Calculated properties

Q: What does r2SCAN+rVV10 give for YIn2GeTe4 (P2/m)?
A: The mean Bader effective charge QB of Y is 1.79 e, the mean Bader effective charge QB of In is 0.62 e, the mean Bader effective charge QB of Ge is 0.45 e and the mean Bader effective charge QB of Te is -0.87 e.

Task: estimate the r2SCAN result for WCo3 (Pmmn).
Answer: mean Bader effective charge QB of W 0.67 e and mean Bader effective charge QB of Co -0.22 e

Q: What does r2SCAN give for Zr4AuZn3 (Pmm2)?
A: The mean Bader effective charge QB of Zr is 1.21 e, the mean Bader effective charge QB of Au is -1.75 e and the mean Bader effective charge QB of Zn is -1.03 e.

Q: What does r2SCAN give for LaNi3Ge2 (P63/mmc)?
A: The mean Bader effective charge QB of La is 1.48 e, the mean Bader effective charge QB of Ni is -0.24 e and the mean Bader effective charge QB of Ge is -0.38 e.

Task: estimate the r2SCAN result for Fe8Si (I4/mmm).
Answer: mean Bader effective charge QB of Fe 0.04 e and mean Bader effective charge QB of Si -0.29 e

Task: estimate the r2SCAN result for CsGeH3 (Pnma).
Answer: mean Bader effective charge QB of Cs 0.82 e, mean Bader effective charge QB of Ge 0.54 e and mean Bader effective charge QB of H -0.45 e

Task: estimate the r2SCAN result for Sr3Ir2Ge4 (C2/m).
Answer: mean Bader effective charge QB of Sr 1.42 e, mean Bader effective charge QB of Ir -1.36 e and mean Bader effective charge QB of Ge -0.38 e

Task: estimate the r2SCAN result for Ba3Al2N4 (Pnna).
Answer: mean Bader effective charge QB of Ba 1.36 e, mean Bader effective charge QB of Al 2.43 e and mean Bader effective charge QB of N -2.23 e

Q: What does r2SCAN give for double perovskite Sr2ErRuO6?
A: The mean Bader effective charge QB of Sr is 1.62 e, the mean Bader effective charge QB of Er is 2.15 e, the mean Bader effective charge QB of Ru is 2.15 e and the mean Bader effective charge QB of O is -1.26 e.

Q: What does r2SCAN+rVV10 give for C4HN5 (P21/c)?
A: The mean Bader effective charge QB of C is 0.84 e, the mean Bader effective charge QB of H is 0.56 e and the mean Bader effective charge QB of N is -0.78 e.

Task: estimate the r2SCAN result for MgZr4Zn3 (P4/mmm).
Answer: mean Bader effective charge QB of Mg 1.34 e, mean Bader effective charge QB of Zr 0.74 e and mean Bader effective charge QB of Zn -1.44 e

Task: estimate the r2SCAN+U result for YNp2O6 (P-1).
Answer: mean Bader effective charge QB of Y 2.28 e, mean Bader effective charge QB of Np 2.65 e and mean Bader effective charge QB of O -1.26 e

Task: estimate the r2SCAN result for CuNiTe3 (Cmc21).
Answer: mean Bader effective charge QB of Cu 0.24 e, mean Bader effective charge QB of Ni 0.17 e and mean Bader effective charge QB of Te -0.13 e

Task: estimate the r2SCAN result for Ti6NbMn2 (C2/m).
Answer: mean Bader effective charge QB of Ti 0.58 e, mean Bader effective charge QB of Nb -0.11 e and mean Bader effective charge QB of Mn -1.67 e

Q: What does r2SCAN+U give for TlPbUCl6 (P-31c)?
A: The mean Bader effective charge QB of Tl is 0.80 e, the mean Bader effective charge QB of Pb is 1.35 e, the mean Bader effective charge QB of U is 2.13 e and the mean Bader effective charge QB of Cl is -0.71 e.

Q: What does r2SCAN+rVV10 give for Cs2Sc2NpTe6 (C2/m)?
A: The mean Bader effective charge QB of Cs is 0.78 e, the mean Bader effective charge QB of Sc is 1.71 e, the mean Bader effective charge QB of Np is 1.71 e and the mean Bader effective charge QB of Te is -1.11 e.

Task: estimate the r2SCAN result for Zr2TiIr2 (Immm).
Answer: mean Bader effective charge QB of Zr 1.60 e, mean Bader effective charge QB of Ti 1.16 e and mean Bader effective charge QB of Ir -2.18 e

Task: estimate the r2SCAN result for Ti5MoMn4 (P4/mmm).
Answer: mean Bader effective charge QB of Ti 1.03 e, mean Bader effective charge QB of Mo -1.29 e and mean Bader effective charge QB of Mn -0.96 e

Q: What does r2SCAN give for HfCu2 (P6/mmm)?
A: The mean Bader effective charge QB of Hf is 1.38 e and the mean Bader effective charge QB of Cu is -0.69 e.

Task: estimate the r2SCAN+rVV10 result for Na3AsSe3 (P213).
Answer: mean Bader effective charge QB of Na 0.85 e, mean Bader effective charge QB of As 0.48 e and mean Bader effective charge QB of Se -1.01 e

Task: estimate the r2SCAN result for MnPaP2N6 (C2/c).
Answer: mean Bader effective charge QB of Mn 1.67 e, mean Bader effective charge QB of Pa 2.74 e, mean Bader effective charge QB of P 3.59 e and mean Bader effective charge QB of N -1.93 e

Task: estimate the r2SCAN result for Au5Si (Cm).
Answer: mean Bader effective charge QB of Au -0.20 e and mean Bader effective charge QB of Si 1.00 e

Task: estimate the r2SCAN+U+rVV10 result for TlAgVI6 (C2).
Answer: mean Bader effective charge QB of Tl 0.62 e, mean Bader effective charge QB of Ag 0.43 e, mean Bader effective charge QB of V 1.42 e and mean Bader effective charge QB of I -0.41 e

Q: What does r2SCAN+U give for MnInAlF6 (P312)?
A: The mean Bader effective charge QB of Mn is 1.65 e, the mean Bader effective charge QB of In is 0.98 e, the mean Bader effective charge QB of Al is 2.63 e and the mean Bader effective charge QB of F is -0.88 e.

Task: estimate the r2SCAN result for Sc2CuIn3 (Pmm2).
Answer: mean Bader effective charge QB of Sc 1.39 e, mean Bader effective charge QB of Cu -0.62 e and mean Bader effective charge QB of In -0.72 e

Task: estimate the r2SCAN result for ScNi2Al2 (P4/nmm).
Answer: mean Bader effective charge QB of Sc 1.61 e, mean Bader effective charge QB of Ni -2.26 e and mean Bader effective charge QB of Al 1.46 e

Q: What does r2SCAN+rVV10 give for Fr2AuI7 (I4/mmm)?
A: The mean Bader effective charge QB of Fr is 0.87 e, the mean Bader effective charge QB of Au is 0.09 e and the mean Bader effective charge QB of I is -0.26 e.

Q: What does r2SCAN+rVV10 give for Rb6HgO2 (P-31m)?
A: The mean Bader effective charge QB of Rb is 0.66 e, the mean Bader effective charge QB of Hg is -0.98 e and the mean Bader effective charge QB of O is -1.48 e.

Task: estimate the r2SCAN result for Mg8ZnIn2 (Immm).
Answer: mean Bader effective charge QB of Mg 1.31 e, mean Bader effective charge QB of Zn -3.57 e and mean Bader effective charge QB of In -3.45 e

Task: estimate the r2SCAN result for SrAgVO4 (P21/m).
Answer: mean Bader effective charge QB of Ag 0.68 e, mean Bader effective charge QB of Sr 1.66 e, mean Bader effective charge QB of V 2.22 e and mean Bader effective charge QB of O -1.14 e

Q: What does r2SCAN give for CaY2Au4Al (R-3m)?
A: The mean Bader effective charge QB of Ca is 1.39 e, the mean Bader effective charge QB of Y is 1.76 e, the mean Bader effective charge QB of Au is -1.48 e and the mean Bader effective charge QB of Al is 1.04 e.

Task: estimate the r2SCAN result for Sc5CoAl4 (P4/mmm).
Answer: mean Bader effective charge QB of Sc 1.33 e, mean Bader effective charge QB of Co -1.60 e and mean Bader effective charge QB of Al -1.26 e